Calculated properties

When F on C's site next to N on C's site in 4H-SiC (P63mc) (4H polytype, charge +1, spin 1/2, on the hexagonal site of C and the quasi-cubic site of C, about C1 symmetry) is calculated with DD-PBE0 on HSE06 geometries (remark: this charge is never the stable one), the net spin on all the C atoms is 0.26 electrons, the net spin on all the F atoms is 0.05 electrons, the net spin on all the N atoms is 0.00 electrons and the net spin on all the Si atoms is 0.69 electrons.
We ran DFT-HSE06 on C on O's site next to C on O's site in monoclinic HfO2 (P21/c) (charge -1, spin 1/2, on the O site with 4 Hf at a mean 2.20 Å and the O site with 3 Hf at a mean 2.08 Å, about C1 symmetry) and found that its net spin on all the C atoms is 0.61 electrons, its net spin on all the Hf atoms is 0.23 electrons and its net spin on all the O atoms is 0.16 electrons.
We ran PBEsol on HSE06 geometries on the germanium-carbon pair (Ge_Si–C_O) in low quartz (SiO₂) (-1 charge state, S = 1/2, symmetry close to C1) and found that its net spin on all the C atoms is 0.79 electrons, its net spin on all the Ge atoms is 0.03 electrons, its net spin on all the O atoms is 0.13 electrons and its net spin on all the Si atoms is 0.04 electrons.
We ran DFT-HSE06 on interstitial carbon in β-Si₃N₄ (net charge -1, electron spin 1/2, roughly Cs local symmetry) and found that its net spin on all the C atoms is 0.03 electrons, its net spin on all the N atoms is 0.91 electrons and its net spin on all the Si atoms is 0.06 electrons.
When interstitial carbon in β-Ga₂O₃ (C2/m, no. 12) (net charge +3, electron spin 1/2, roughly Cs local symmetry) is calculated with DD-PBE0 on HSE06 geometries (remark: this charge is never the stable one), the net spin on all the C atoms is 0.58 electrons, the net spin on all the Ga atoms is 0.07 electrons and the net spin on all the O atoms is 0.35 electrons.
When Cl on C's site in C (Fd-3m) (charge +1, spin 1, about C2v symmetry) is calculated with DFT-HSE06, the net spin on all the C atoms is 1.71 electrons and the net spin on all the Cl atoms is 0.29 electrons.
When the fluorine-carbon pair (Fᵢ–Cᵢ) in diamond cubic Si (net charge 0, electron spin 1/2, roughly Cs local symmetry) is calculated with PBEsol on HSE06 geometries (remark: sensitive to the k-mesh), the net spin on all the C atoms is 0.32 electrons, the net spin on all the F atoms is 0.00 electrons and the net spin on all the Si atoms is 0.68 electrons.